Calculated properties

AlB$_{2}$ (space group I4$_{1}$/amd) by r²SCAN -> bulk modulus B$_{0}$ 207 GPa; vs experiment: AlB2 (P6/mmm): bulk modulus 170 GPa
BaC$_{6}$F (space group P6$_{3}$/mmc) by r²SCAN -> bulk modulus B$_{0}$ 142 GPa